According to rVV10, Fe3PbTe2 in P63/mmc (remark: without LO-TO splitting) has a highest optical phonon frequency at Γ of 247 cm-1.